With rev-vdW-DF2//r2SCAN+rVV10, we obtain for the reaction [C2H3O2]* + WF6 → F* + [C2H3O2]WF5 at a full inhibitor layer of acetic acid (bound by AcOH + NH2* → C2H3O2* + NH3; 4.3 per nm²) on amorphous Si3N4 with 4.3 NH2 and 4.3 NH per nm² (1.16 nm² cell) (remark: not checked against measurements; a higher saddle may lie on the way; from a constrained structure, not a true saddle; its edge-sharing tetrahedra may be unusually reactive; one patch of a glass that a learned potential made; the slab has a lower form) an E_TS − E(separated reactants) of 0.99 eV and an activation energy from the adsorbed state of 1.36 eV.

With optB88-vdW//r2SCAN+rVV10, we obtain for the reaction O-H* + HfCl4 → O-HfCl3* + HCl at a full inhibitor layer of acetic acid (bound by AcOH + OH* → C2H3O2* + H2O; 3.4 per nm²) on amorphous SiO2 with 4.1 OH per nm² (1.45 nm² cell) (remark: not checked against measurements; one patch of a glass that a learned potential made; the slab has a lower form) an E_TS − E(separated reactants) of -0.19 eV, an activation energy from the adsorbed state of 1.17 eV, an inhibitor-induced shift in transition-state energy (inhibited minus uninhibited surface, each at its best site) of 0.50 eV and an E(separated products) − E(separated reactants) of -0.30 eV.

With rev-vdW-DF2//r2SCAN+rVV10, we obtain for the reaction O-[C3H9Si]* + HfCp(NMe2)3 → O-Hf(C5H5)(NMe2)2* + [C3H9Si]NMe2 (HfCp(NMe2)3 = (cyclopentadienyl)tris(dimethylamido)hafnium) at a full inhibitor layer of (dimethylamino)trimethylsilane (bound by SiMe3(NMe2) + H* → SiC3H9* + C2H7N; 2.5 per nm²) on OH-terminated amorphous HfO2 (6.7 OH nm⁻²) (1.19 nm² cell) (remark: not checked against measurements; a higher saddle may lie on the way; from a constrained structure, not a true saddle; one patch of a glass that a learned potential made; the true top may be higher) an E_TS − E(separated reactants) of 1.97 eV and an activation energy from the adsorbed state of 2.69 eV.

With HSE06-D3(BJ)//r2SCAN+rVV10, we obtain for the reaction O-H* + AlMe2(OiPr) → O-AlMe2* + iPrOH (AlMe2(OiPr) = isopropoxodimethylaluminium) on Cu2O(100) model of the Cu native oxide, with 5.6 bridging OH sites per nm² (1.43 nm² cell) (remark: r2SCAN+rVV10 missed its lab check on barriers) an E_TS − E(separated reactants) of -1.37 eV.

With HSE06-D3(BJ)//r2SCAN+rVV10, we obtain for the reaction O-H* + MoCl5 → O-MoCl4* + HCl at a full inhibitor layer of aniline (bound by aniline + OH* → C6H6N* + H2O; 2.7 per nm²) on amorphous MoO3 surface bearing 4.1 OH groups per square nanometer, a model of the native oxide on Mo metal (1.46 nm² cell) (remark: not checked against measurements; a higher saddle may lie on the way; a structure isn't fully relaxed; from a constrained structure, not a true saddle; one patch of a glass that a learned potential made) an E_TS − E(separated reactants) of -0.52 eV, an activation energy from the adsorbed state of 0.73 eV and an inhibitor-induced shift in transition-state energy (inhibited minus uninhibited surface, each at its best site) of -0.40 eV.

With HSE06-D3(BJ)//r2SCAN+rVV10, we obtain for the reaction O-H* + MoO2Cl2 → O-MoO2Cl* + HCl at a full inhibitor layer of 1,2-ethanedithiol (bound by ethanedithiol + OH* → C2H5S2* + H2O; 2.7 per nm²), less one molecule per cell, on OH-terminated amorphous Al2O3 (7.2 OH nm⁻²) (1.11 nm² cell) (remark: not checked against measurements; one patch of a glass that a learned potential made; the slab has a lower form) an E_TS − E(separated reactants) of -0.50 eV, an activation energy from the adsorbed state of 1.12 eV, a reaction energy with the products still adsorbed, referenced to the separated reactants of -1.18 eV and an E(separated products) − E(separated reactants) of -0.56 eV.

Calculations on the reaction HfI4 → HfI4* (between the inhibitors) at a full inhibitor layer of ethanol (bound by EtOH → C2H5O* + ½ H2; 5.7 per nm²), less one molecule per cell, on Ru (0001), bare (1.57 nm² cell) with rev-vdW-DF2//r2SCAN+rVV10 (remark: not checked against measurements; the inhibitors move aside, over an unknown barrier; the top may be a constrained point on the way into the layer) yield an E_TS − E(separated reactants) of -0.39 eV.

Calculations on the reaction [C5H7O2]* + Zr(NMe2)4 → NMe2* + [C5H7O2]Zr(NMe2)3* (Zr(NMe2)4 = tetrakis(dimethylamido)zirconium) at a full inhibitor layer of acetylacetone (enol) (bound by Hacac → C5H7O2* + ½ H2; 3.4 per nm²), less one molecule per cell, on TiN (100), bare (1.78 nm² cell) with r2SCAN+rVV10 (remark: not checked against measurements) yield an E_TS − E(separated reactants) of 0.48 eV and an activation energy from the adsorbed state of 1.26 eV.

Calculations on the reaction [C6H17N2Si]* + HfCl4 → Cl* + [C6H17N2Si]HfCl3* at a full inhibitor layer of bis(dimethylamino)dimethylsilane (bound by SiMe2(NMe2)2 → SiC6H17N2* + ½ H2; 2.0 per nm²) on Mo (110), bare (1.54 nm² cell) with optB88-vdW//r2SCAN+rVV10 (remark: not checked against measurements; an unconfirmed saddle) yield an E_TS − E(separated reactants) of 0.20 eV and an activation energy from the adsorbed state of 0.84 eV.

With r2SCAN+rVV10, we obtain for the reaction Si-CH3 + HCl → Si-Cl + CH4 of one molecule with one Si-CH3 bond in hydrogenated amorphous silicon carbonitride (a-SiCN:H, 39 at.% H, Si36N22C28H54 cell) (at one 1.87 Å bond picked for a low transition state, with the attacked Si bonded to 1 N and 3 C, and the leaving C to 3 H and 1 Si at angles of 111°, 111° and 112° to the bond) (remark: barely checked against measurements; the glass is a bond-switching model; probably about 0.2 eV too low, to judge by coupled cluster on molecules; the highest of 2 saddles; a higher saddle may lie on the way) a TS energy (relative to the isolated molecule and bare glass) of 0.57 eV and an E_a (from the molecule's lowest state next to the bond) of 0.85 eV.

Calculations on the reaction MoCl5 → MoCl4* + Cl* at a full inhibitor layer of acetylacetone (enol) (bound by Hacac + OH* → C5H7O2* + H2O; 3.0 per nm²) on hydroxylated monoclinic ZrO2(-111) with 4.5 bridging OH nm⁻² (1.33 nm² cell) with optB88-vdW//r2SCAN+rVV10 (remark: not checked against measurements; an unconfirmed saddle) yield an E_TS − E(separated reactants) of 0.34 eV and an inhibitor-induced shift in transition-state energy (inhibited minus uninhibited surface, each at its best site) of 3.07 eV.

With r2SCAN+rVV10, we obtain for the reaction Si-N + NH3 → Si-NH2 + H-N of one molecule with one Si-N bond in hydrogenated amorphous silicon carbonitride (a-SiCN:H, 21 at.% H, Si46N32C26H28 cell) (at one 1.86 Å bond picked as typical, with the attacked Si bonded to 2 N and 2 C, and the leaving N to 3 Si at angles of 117° and 128° to the bond) (remark: barely checked against measurements; the glass is a bond-switching model; this glass's gap and easiest reactions may be those of defects; probably about 0.2 eV too low, to judge by coupled cluster on molecules; a higher saddle may lie on the way; counted from a lower form of the glass) a TS energy (relative to the isolated molecule and bare glass) of 2.57 eV.

Calculations on the reaction Si-N + HF → Si-F + H-N of one molecule with one Si-N bond in Si44N62H26 supercell representing amorphous SiN:H with 20 at% H (at one 1.86 Å bond picked for a low product, with the attacked Si bonded to 4 N, and the leaving N to 3 Si at angles of 120° and 128° to the bond) with r2SCAN on r2SCAN+rVV10 geometries (remark: barely checked against measurements; the glass is a bond-switching model; probably about 0.2 eV too low, to judge by coupled cluster on molecules) yield a TS energy (relative to the isolated molecule and bare glass) of 0.93 eV and an E_a (from the molecule's lowest state next to the bond) of 0.70 eV.

With HSE06-D3(BJ)//r2SCAN+rVV10, we obtain for the reaction SiH2(g) + Cl* → SiH2Cl* (insertion in a surface bond) at a surface Ge atom on Cl-terminated Ge(111) (1.25 nm² cell) (remark: not checked against measurements; a barrierless path may exist; a structure isn't fully relaxed; other bonds change too; the products lie above the transition state; the saddle covers only part of the step) a saddle-point energy relative to the separated reactants of -2.09 eV.

With optB88-vdW//r2SCAN+rVV10, we obtain for the reaction SiH3(NSi2H6) → SiH2(NSi2H6)* + H* at a full inhibitor layer of aniline (bound by aniline → C6H6N* + ½ H2; 2.0 per nm²) on W (110), bare (1.48 nm² cell) (remark: not checked against measurements; from a constrained structure, not a true saddle) an E_TS − E(separated reactants) of -3.29 eV and an inhibitor-induced shift in transition-state energy (inhibited minus uninhibited surface, each at its best site) of 2.08 eV.

Calculations on the reaction O-H* + MoCl5 → O-MoCl4* + HCl at a full inhibitor layer of acetic acid (bound by AcOH + OH* → C2H3O2* + H2O; 4.1 per nm²), less one molecule per cell, on amorphous TiO2 with 4.1 OH per nm² (1.46 nm² cell) with HSE06-D3(BJ)//r2SCAN+rVV10 (remark: not checked against measurements; from a constrained structure, not a true saddle; one patch of a glass that a learned potential made) yield an E_TS − E(separated reactants) of -1.36 eV, an activation energy from the adsorbed state of 0.02 eV and an inhibitor-induced shift in transition-state energy (inhibited minus uninhibited surface, each at its best site) of -0.24 eV.